Calculated properties

With r2SCAN, we obtain for neutral zinc on the molybdenum site (ZnMo) in MoZnN2 (space group P63mc) (supercell size: 32 atoms, reference: pure elements) a formation energy of 5.59 eV.